the reactant complex of the gas-phase oxidative addition RuH2(PF3)3 + NH3 → RuH3(NH2)(PF3)3, singlet by PBE0-D3(BJ)//ωB97X-D3(BJ) (remark: not checked against measurements) => ΔH(298 K) relative to separated reactants -132.2 kJ mol⁻¹
MoCl5 adsorbed on bare Cu(100), coverage 0.99 per nm², intact by vdW-DF2 => shortest Cl-Cu bond length between adsorbate and surface 2.39 Å
F-43m GaAs containing 6.9×10²⁰ cm⁻³ of Pb_Ga defects (3.12% of Ga sites), neutral dopants arranged periodically, fixed undoped r2SCAN cell, without spin-orbit interaction by LAK on r2SCAN geometries (remark: not checked against measurements; its carriers are neither clearly free nor bound) => calculated average energy of the spin-majority Pb s gap state, referenced to the valence-band maximum 1.25 eV, calculated lower edge of the majority-spin Pb s in-gap level relative to the valence band maximum 0.91 eV, calculated upper edge of the majority-spin Pb s in-gap level relative to the VBM 1.36 eV, percent occupancy of the majority-spin Pb s level in the forbidden gap 96 %, share on Pb of the majority-spin Pb s level in the gap 27 %
amorphous InGaZnO4 with 6.9 OH per nm², band of the bend of OH bonded to Ga and In (the higher in wavenumber of 2 such; one mode per cell) at the reacting site after the step O-SiH3* + H2O → O-SiH2(OH)* + H2 (earlier: SiH3(NiPr2) binds at O-H and loses NiPr2 as HNiPr2), 1.2 nm² cell by r2SCAN+rVV10 (remark: not checked against measurements; one small patch, and a learned potential made the glass; the product may have lower forms) => IR intensity per cell with the field normal to the surface 7.1 km/mol
ZrO2:(Ba,Nb) in the polar Pca2₁ phase, on 6.25% and 12.5% of cation sites respectively, fully relaxed, single Zr26Nb4Ba2O64 SQS by hybrid DFT (HSE06) (remark: not checked against measurements) => bulk modulus K (VRH) 120 GPa, shear modulus (Voigt–Reuss–Hill average) 82 GPa
monolayer of MoS2, then modified (S replaced by 2 O: 5.7 per nm²), recoil ejection of SO2 from the surface, centre-of-mass kick of 1.678 eV on SO2 along the outward normal, anchored by 2 S-O bonds, S 0.71 Å under the highest atom, 1.40 nm² cell, 0 K, one trajectory, fragment defined as the kicked atoms plus attached ligands, excluding any that came off by r2SCAN molecular dynamics (remark: may be off, as the trajectory didn't conserve energy well) => sphere-integrated spin magnetization of the escaping fragment at 596.02 fs 0.00 Bohr magnetons
amorphous ZrO2, reaction Zr-O + CH3OH → Zr-OCH3 + H-O of one molecule with one Zr-O bond, at one 2.13 Å bond picked as typical, with the attacked Zr bonded to 6 O, and the leaving O to 3 Zr at angles of 110° and 143° to the bond by rev-vdW-DF2 on r2SCAN+rVV10 geometries (remark: the same calculation in r2SCAN+rVV10 missed its lab check on reaction energies; a learned potential made the glass; other bonds change too; the search is unsure in glasses with a metal; the molecule splits at another bond first; the attacked bond doesn't fully break) => energy of the product minus that of the free molecule plus the empty glass 2.26 eV
gallium nitride, Sn(Ga)–H(i) complex, overall spin moment 0 μB when the defect charge is +2, 1 μB when it is +1, metastable arrangement when it is +2 by DD-r2SCAN (remark: one charge is never the lowest (negative U); the pair isn't bound at some charges; one vibration describes it poorly; from an extrapolated curve; such barriers missed their lab check, and real ones can be far lower) => classical barrier for electron capture at charge state +2 (configuration-coordinate diagram) 0.12 eV, ΔEb for e⁻ capture (Marcus), initial charge state +2 0.03 eV, nonradiative hole capture barrier in the Marcus approximation, charge state +1 before capture 0.16 eV
gallium phosphide, O(P)–Si(Ga) complex, charge -1, spin 1/2, about C1 symmetry, nucleus: O with 1 Si at 1.60 Å and 1 Ga at 1.94 Å, part of the defect, 2.87 Å from the atom with the most spin by PBEsol on HSE06 geometries (remark: this charge is never the stable one) => ¹⁷O nuclear quadrupole coupling e²Qq/h -5.67 MHz, spin-up minus spin-down electron count in the atom's Voronoi cell 0.028 electrons
MgZn3Se4 [P-43m], Zr(Mg) defect, chemically ordered alloy by DD-RSH-CAM => zero-phonon transition energy for hole capture by the q = +1 defect 1.80 eV, lattice relaxation energy for hole capture by the +1 charge state 0.36 eV, avg. phonon energy (h⁺ capture at q = +1) 25 meV, lower limit of the Huang-Rhys parameter for hole capture at q = +1 14.4, classical barrier for nonradiative hole capture in charge state +1 1.40 eV, peak photon energy emitted if hole capture by the +1 charge state is radiative 1.43 eV
HZO [Pc], Al(Hf)–La(Zr) complex, polar orthorhombic phase, Hf and Zr in alternate (001) planes, charge -2, atom: Zr with 7 O at 1.99 to 2.32 Å, 3.8 Å from the defect by HSE06 ΔSCF on r2SCAN geometries (remark: such values missed their lab check, which had only other elements) => Zr 3d core-level binding energy shift from the defect-free crystal -0.58 eV
gaseous MoI2, name: molybdenum diiodide by binary-encounter-Bethe (BEB) theory on G0W0 levels//ωB97X-D3(BJ) (remark: not checked against measurements) => total ionisation cross section σ_ion for 70 eV electrons 17.0 Å², total ionisation cross section σ_ion for 100 eV electrons 15.6 Å², total ionisation cross section σ_ion for 200 eV electrons 11.5 Å², total ionisation cross section σ_ion for 500 eV electrons 6.42 Å², total ionisation cross section σ_ion for 1000 eV electrons 3.81 Å²
Sr-substituted Pbca Hf0.5Zr0.5O2 (antipolar orthorhombic), Sr/(all cations) = 6.25%, compensating O vacancy site fraction = 3.12%, on a (001) polar-phase template at -2% epitaxial strain, in its own energetically favored orientation, one Hf15Zr15Sr2O62 quasirandom configuration by r2SCAN+rVV10 (remark: not checked against measurements) => calculated electronic band gap (counting any defect levels) 4.39 eV
bare Ir(111), band of the symmetric Ir-Si stretch of SiH bonded to three Ir (one mode per cell) at the reacting site after the step SiH3* → SiH2* + H* (earlier: SiH4 dissociates at its bond to H), 1.0 nm² cell by r2SCAN+rVV10 (remark: such values missed their lab check in r2SCAN+rVV10; one H had left the Si atom beforehand, which the equation doesn't show; the product may have lower forms) => vibrational frequency in the harmonic approximation 460 cm-1, harmonic wavenumber ν̃ of the deuterated analogue (D instead of H) 464 cm-1
ScAl7N8 [Cm], Br on N's site, an ordered alloy, on the 2a site with 4 Al neighbours at a mean 1.94 Å by r2SCAN with HSE06 band edges + a polaron self-interaction correction (remark: such peaks were too low in GaN) => peak photon energy emitted if hole capture by the +1 charge state is radiative 3.86 eV
gaseous C2F5CH=CH2, name: 3,3,4,4,4-pentafluoro-1-butene by binary-encounter-Bethe (BEB) theory on G0W0 levels//ωB97X-D3(BJ) (remark: this method missed its lab check) => maximum total electron ionization cross section σ_max 13.2 Å²
Ta/Rh(111) (single adatom, 1.5% biaxial compression) by DFT-PBEsol (remark: not checked against measurements) => hopping diffusion barrier E_hop along the lowest-barrier direction 0.393 eV
rhombohedral lanthanum aluminate [R-3c], Gd(La) defect, atoms exchanged with reservoirs of the pure elements by r2SCAN with HSE06 band edges (remark: a lower state may be missing; the guest's 4f shell is frozen; not checked against measurements) => defect formation energy with EF halfway between the VBM and CBM 0.26 eV, lowest-formation-energy charge state at midgap 0.00 e
aluminum nitride, B(Al)–Zr(Al) complex, charge 0, spin 1/2, about C1 symmetry, nucleus: Al with 4 N at 1.89 to 1.91 Å, 5.31 Å from the atom with the most spin by hybrid DFT (HSE06) (remark: the isotropic part lacks core polarization) => ²⁷Al isotropic hyperfine coupling constant 12.9 MHz, ²⁷Al dipolar hyperfine coupling b (A∥ = a_iso + 2b) 0.75 MHz
bare W(110) surface, Ru atom (bonded to 8 C, and to W of the surface) of intact adsorbed RuCpEt(CO)2, coverage = 0.88/nm2 by RPBE ΔSCF on r2SCAN+rVV10 geometries (remark: not checked against measurements; less sure for a transition metal in a compound) => core-level Ru 3d5/2 binding-energy shift (relative to Ru bonded to 8 C in gaseous RuCpEt(CO)2, after adding the adsorbate-free surface's work function) -1.83 eV
a-Ga-Zn-O (cation ratio Ga:Zn = 2:1), Ga atom (bonded to 5 O; 3.63 Å from the defect) at an O vacancy (charge 0; the missing O was bonded to 2 Ga and 1 Zn; nearest metals Ga at 1.4 Å, Ga at 1.6 Å, Zn at 2.4 Å, Ga at 3.1 Å and Ga at 3.3 Å) by DFT (r2SCAN) (remark: such values missed their lab check; a learned potential made the glass) => ⁷¹Ga QCC (C_Q) 11.5 MHz, ηQ 0.86
zincblende boron phosphide [F-43m], N(i) defect, defect charge -1, concentration 1e20 cm⁻³, carrier-phonon scattering not included by PBEsol (partly with r2SCAN force constants) + T-matrix and Boltzmann transport (remark: the same calculation in r2SCAN missed its lab check on dopants that give free carriers; may not be converged in the phonon mesh; from a small supercell, whose images affect the defect strongly; rough, as an atom is too loosely held to be harmonic) => lattice thermal conductivity κL at 200 K 421 W/m-K, lattice thermal conductivity κL at 400 K 194 W/m-K, lattice thermal conductivity κL at 600 K 133 W/m-K
hafnium diboride [P6/mmm], vacancy-mediated migration of K, Hf sublattice, paired with V_Hf, rich limits at the elemental references or the onset of spontaneous vacancy formation, other compounds not considered by DFT (r2SCAN) (remark: this method missed its lab check; may not be converged with the cell's size; diffusion in real samples may be far faster) => Q with thermal equilibrium vacancies (Hf-rich limit) 10.60 eV, Q with thermal equilibrium vacancies (B-rich limit) 7.39 eV
reaction Ti(CH3)Cp2* → Ti(CH3)(Cp)* + (Cp)* on Si/Ti-terminated C54-TiSi2(131) (axes a < b < c) by harmonic transition-state theory on rev-vdW-DF2 (remark: this method missed its lab check on barriers; an adsorbate's ring lies on the surface, and has nearly left its metal) => log10(kf/s⁻¹) at 200 °C 11.1, log10(kf/s⁻¹) at 300 °C 11.5, log10(kf/s⁻¹) at 400 °C 11.7